Calculated properties

(1 3 2) Ca5Si2N6 surface (C2/m) by r²SCAN → surface formation energy 1.15 J m-2
(2 1 1) MnGa4 surface (Im-3m) by r²SCAN → surface formation energy 1.28 J m-2
(2 2 1) B2 NiAl surface, without spin polarization by r²SCAN → surface formation energy 2.11 J m-2
(0 1 0) SiNF surface (Pmn21) by r2SCAN+rVV10 → surface formation energy 0.23 J m-2